{"compound": "isolated neutral Lu–Pb diatomic system", "system": "lowest electronic state identified", "method": "scalar-relativistic r2SCAN", "HOMO energy at 1 Å [eV]": -4.57, "HOMO energy at 1.1 Å [eV]": -4.40, "HOMO energy at 1.2 Å [eV]": -4.23, "HOMO energy at 1.3 Å [eV]": -4.86, "HOMO energy at 1.4 Å [eV]": -4.77, "HOMO energy at 1.5 Å [eV]": -4.61}